Calculated properties

* clean W(110), reaction [C2H5S]* + Hf(NMe2)4 → NMe2* + [C2H5S]Hf(NMe2)3 (Hf(NMe2)4 = tetrakis(dimethylamido)hafnium) at a full inhibitor layer of ethanethiol (bound by EtSH → C2H5S* + ½ H2; 6.1 per nm²), in-plane cell area 1.48 nm²: rev-vdW-DF2//r2SCAN+rVV10 (remark: not checked against measurements; from a constrained structure, not a true saddle) ETS relative to the separated reactants 4.85 eV, activation energy Ea referenced to the adsorbed state 5.28 eV
* 4H-SiC [P63mc], Pt on Si's site, 4H polytype, hexagonal (h) Si site, charge -1, 3 unpaired electrons, no free-carrier scattering, 1e20 defects/cm³: r2SCAN + T-matrix and Boltzmann transport (remark: this method missed its lab check on dopants that give free carriers; the defect's scattering is probably a little low; leaves out scattering by the defect's spin or reorientation) phonon thermal conductivity normal to the c-axis at 300 K 141 W/(m K), lattice thermal conductivity along the c axis at 300 K 126 W/(m K)
* Os lattice-matched in-plane to an Nb(100) substrate, 3-layer film: r2SCAN+rVV10 work function, φ 4.36 eV, shortest interfacial bond length to substrate Nb 2.74 Å, QTAIM (Bader) charge per atom of the first layer -0.75 e, size of the outermost atomic layer's Hirshfeld spin moment, per atom 0.26 μB, d-band centre of the outermost atomic layer, referenced to the Fermi energy -1.77 eV
* C15 Pd2Ca [Fd-3m, no. 227], r²SCAN geometry: HSE06 + Boltzmann transport with a constant relaxation time (remark: the same calculation in r2SCAN missed its lab check on Hall coefficients for a constant mean free path) ordinary RH at 295 K (low-field limit, negative if electron-like) -1.79 ×10⁻¹⁰ m³/C
* clean Mo(110), reaction MoO2Br2 → MoO2Br* + Br* at a full inhibitor layer of (dimethylamino)trimethylsilane (bound by SiMe3(NMe2) → SiC5H14N* + ½ H2; 2.0 per nm²), less one molecule per cell,, supercell area 1.54 nm², p_gas = 10 Pa: transition-state theory on rev-vdW-DF2//r2SCAN+rVV10 (remark: not checked against measurements; an upper limit; other bonds change too; with estimated vibrations) log10 of the net rate per site in s⁻¹ at 250 °C, for this reaction in the absence of competing ones 4.1, log10 of the net rate per site in s⁻¹ at 400 °C, for this reaction in the absence of competing ones 4.1, log10 of the net rate per site in s⁻¹ at 550 °C, for this reaction in the absence of competing ones 4.0
* gaseous TaClBr3⁻, anion of: tribromochlorotantalum: ωB97M-V//ωB97X-D3(BJ) 2S+1 (ground state) 3
* N2 on the bare iridium (111) surface, adsorbed without dissociation, 0.98/nm²: r2SCAN+rVV10 Bader net charge on the adsorbed molecule or its fragments -0.16 e, work function shift upon adsorption -0.10 eV
* pair of neutral Na and Cr atoms in vacuum, lowest-energy electronic solution found, vs. two non-interacting atoms: scalar-relativistic r2SCAN (remark: not checked against measurements) two-body interaction energy at 1.6 Å separation 5.056 eV, two-body interaction energy at 1.8 Å separation 2.412 eV, two-body interaction energy at 2 Å separation 1.029 eV, two-body interaction energy at 2.2 Å separation 0.248 eV, two-body interaction energy at 2.4 Å separation -0.198 eV, two-body interaction energy at 2.6 Å separation -0.440 eV
* SiOCH, modeled as methylated amorphous SiO2 with 2.8 Si-CH3 and 1.4 OH per nm², reaction C4H10O3P* + H2O → BuPO3H2 + OH* at a full inhibitor layer of butylphosphonic acid (bound by BuPO3H2 + OH* → PC4H10O3* + H2O; 0.7 per nm²), supercell area 1.45 nm², p_gas = 10 Pa: transition-state theory on ωB97M-V//r2SCAN+rVV10 (remark: r2SCAN+rVV10 missed its lab check on layers' densities and losses; one patch of a glass that a learned potential made; the products lie above the transition state; the saddle covers only an earlier part of the step; the slab may have a lower form) Ea(from adsorbed state, 250 °C) in the Arrhenius rate law 0.62 eV, base-10 logarithm of the unimolecular rate constant from the adsorbed state in s⁻¹ at 250 °C 5.9, base-10 logarithm of the reactive sticking coefficient, 250 °C -6.5
* the gas-phase ion-pair formation e⁻ + Si(SiH3)3 → Si(SiH3)2⁻ + SiH3⁺ + e⁻: CCSD(T)//ωB97X-D3(BJ) (remark: not checked against measurements) minimum energy thermochemically required for the reaction at 0 K 8.69 eV
* CO2* → CO* + O* on the Si-terminated NbSi2(10-12) surface: rev-vdW-DF2 (remark: not checked against measurements; the surface itself rearranges) ΔrE for separately adsorbed species -1.54 eV
* NiPt2Ge [Fmmm, no. 69], axes labelled in order of increasing length, a to c: r2SCAN + Boltzmann transport with electron-phonon scattering (remark: this method missed its lab check; may not be converged) ρph along the a axis at 295 K 52.8 μΩ·cm, phonon-limited electrical resistivity along b at 295 K 43.5 μΩ·cm, c-axis phonon-limited resistivity at 295 K 50.4 μΩ·cm, phonon-limited electrical resistivity at 295 K from the direction-averaged conductivity 48.5 μΩ·cm, carrier mean free path of the electrons at 295 K, as the ρλ product over the electron-phonon resistivity 9.71 nm
* gas-phase oxygen atom transfer reaction Co(CO)3 + N2O → CoO(CO)3 + N2: ωB97X-D3(BJ) Co-O distance (new bond, first product) 1.65 Å, Mayer bond order of the new Co-O bond in the first product 1.73, net atomic charge of Co in the first product by Hirshfeld partitioning 0.09 e
* amorphous 2:1:1 indium-gallium-zinc oxide, In atom (bonded to 5 O; 3.12 Å from the defect) at interstitial H (charge -1; as a hydroxyl; nearest metals Zn at 2.5 Å, Ga at 2.8 Å, In at 2.8 Å, In at 3.0 Å and In at 3.0 Å): r2SCAN (remark: such values missed their lab check, which had only other elements; a learned potential made the glass; it may ionize in a larger cell; metals trap two of the electrons, and in HSE06 such forms are almost never as stable as charge +1; the sign means little, as η is near 1) ¹¹⁵In nuclear quadrupole coupling constant (C_Q) -148 MHz, η (EFG) 0.90
* a-In-Ga-O (cation ratio In:Ga = 1:2), O atom (bonded to 2 In and 1 Ga; 1.61 Å from the defect) at interstitial H (charge +1; as a hydroxyl; nearest metals Ga at 2.5 Å, In at 2.6 Å, In at 2.6 Å, In at 2.9 Å and In at 2.9 Å): r2SCAN (remark: not checked against measurements; a learned potential made the glass; includes a lasting rearrangement of the glass; without the cell's charged background, about 0.2 eV higher per unit of positive charge; with the core hole its sign may differ) O 1s XPS binding energy shift (initial-state approximation) referenced to the mean of all O sites in the defect-free film 0.50 eV, initial-state O 1s core-level shift (CLS) from the same atom's binding energy in the pristine structure 0.53 eV
* copper dialuminide (CuAl2) [I4/mcm, no. 140], iron diffusing by the vacancy mechanism, substitutional on the Al site, paired with an Al vacancy, chemical potentials limited by the elemental phases or spontaneous vacancy formation, competing compounds neglected: r2SCAN (remark: this method missed its lab check; an upper bound; a lower path may be missing; diffusion in real samples may be far faster) Q with thermal equilibrium vacancies (Cu-rich limit) 1.96 eV, Q with thermal equilibrium vacancies (Al-rich limit) 2.20 eV
* a-HfO2 (6.7 OH/nm²), reaction O-H* + HfCp(NMe2)3 → O-Hf(C5H5)(NMe2)2* + HNMe2 (HfCp(NMe2)3 = (cyclopentadienyl)tris(dimethylamido)hafnium) at a full inhibitor layer of 1,3-dimethylimidazol-2-ylidene (bound by IMe + H* → C5H9N2*; 0.8 per nm²), in-plane cell area 1.19 nm²: HSE06-D3(BJ)//r2SCAN+rVV10 (remark: not checked against measurements; one patch of a glass that a learned potential made; the top may be a constrained point on the way into the layer) ETS relative to the separated reactants -1.01 eV, ΔETS, inhibited minus uninhibited surface, each at its best site 0.74 eV
* gaseous LuF2, name: lutetium difluoride: ωB97X-D3(BJ) zero-point vibrational energy 0.080 eV
* AlCl2* → AlCl* + Cl* on the Al-terminated Al3Ti(110) surface: rev-vdW-DF2 (remark: this method puts whole depositions too far uphill) ΔrE for separately adsorbed species 0.34 eV
* hydrolytic cleavage by H3O⁺(aq) of the Si–O bond in Si(CH3)3-OSi(CH3)3, 3 additional explicit water molecules, 1 M etchant, direct pathway without adduct formation: ωB97M-V/C-PCM//B3LYP-D4 (remark: this method missed its lab check; the change with temperature is unreliable; a structure keeps a stray imaginary mode; probably too high, as the hydronium must stay beside the bond) log10 of the reaction rate per bond in 1/s from the Eyring equation at 80 °C with 1 M etchant -1.3, log10 of the reaction rate per bond in 1/s from the Eyring equation at 160 °C with 1 M etchant -0.2
* bare CoSi2(111), ending in a Si-Co-Si trilayer, C atom (in C2H5; bonded to 2 H and C, and to Si of the surface) of reacted ZnEt2 (split into C2H5Zn (on Co and Si) and C2H5 (on Si)), coverage 0.91 per nm²: r2SCAN+rVV10 (remark: other products may be lower) bond distance R(C–H) 1.10 Å, bond distance R(C–C) 1.52 Å, r(C_ads–Si_surf) 1.91 Å, height z (z = 0 at the top heavy atom of the adsorbate-free surface) 1.9 Å
* aniline adsorbed on bare Si(100), with buckled dimers (p(2×2)), adsorbed without dissociation, 0.85/nm²: HSE06-D3//r2SCAN+rVV10 (remark: the same calculation in r2SCAN+rVV10 missed its lab check) adsorption energy (negative if bound) -2.28 eV
* ZnO in the wurtzite structure, (0001) film, equibiaxial in-plane strain +2%, uniformly polarized single domain: r2SCAN+rVV10 (remark: not checked against measurements) piezoelectric coefficient e33 1.63 C m⁻², piezoelectric coefficient e31 -0.51 C m⁻², piezoelectric coefficient e15 -0.45 C m⁻², e31,f piezoelectric coefficient of a substrate-clamped film -1.50 C m⁻²
* the gas-phase ion-pair formation e⁻ + Mg(vinyl)Cl → MgCl⁻ + C2H3⁺ + e⁻: B2GP-PLYP-D3(BJ)//ωB97X-D3(BJ) (remark: not checked against measurements) minimum energy thermochemically required for the reaction at 0 K 10.10 eV